HSE06 run on Sr₄GeSe₅ in #79, on the lattice of Ca4GeSe5 finished: mean nearest-neighbour distance = 2.827 angstrom, mean bond length between the Sr site and its 6 nearest neighbours = 2.979 angstrom
r²SCAN+rVV10 run on SnSeS4 in P2/m, at 2 GPa finished: lowest optical-branch frequency at the BZ center (negative for an imaginary mode) = -69.42 cm⁻¹
HSE12 run on diplatinum silicide (Pt₂Si) in #139 finished: density of states N(E) averaged over approximately E_F ± 0.2 eV = 0.196 states/eV per atom, avg. Fermi velocity v_F = 13.19 10⁵ m/s
rVV10 run on CaN₂Cl₂ in #12 (remark: doubtful) finished: harmonic average of the effective mass of holes over crystal directions = 4.077 m0
r²SCAN run on ZnTeO₄ in #13, +2.4% biaxial strain in the (010) plane finished: strain energy E_s = 10.72 meV/atom, average in-plane stress (σ_xx + σ_yy)/2 (tensile > 0) = 6.283 GPa
r²SCAN run on gallium vanadate (GaVO₄) in #63 finished: atomic volume = 11.5 A^3/atom
r²SCAN run on Mg4PdAu3Al2 in C2 (remark: doubtful: the k-mesh, or the interpolation on it, may be too coarse) finished: highest Γ-point phonon frequency of the simulation cell = 364.9 cm⁻¹
GGA-PBEsol run on InTi₅ in #189 finished: atomic volume = 17.3 A^3/atom
r²SCAN run on GaScN₂ in #156, -3% uniaxial strain along [1-100] finished: cell length a = 3.306 angstrom, c = 5.322 angstrom, D_calc = 4.614 g/cm^3, mean nearest-neighbour distance = 1.979 angstrom, shortest Ga–neighbor distance in the first coordination shell = 1.946 angstrom, d_max from Ga to its first coordination shell = 2.019 angstrom
optB88-vdW run on platinum diselenide (PtSe₂) in #166, at 2 GPa finished: density of states N(E) averaged over approximately E_F ± 0.2 eV = 0.094 states/eV per atom
r²SCAN run on Mg₅S₃Se₂ in #119 finished: heat of formation = -1.58 eV/atom
vdW-DF3-opt1 run on InGaSeTe in P3m1 finished: heat of formation = -0.36 eV/atom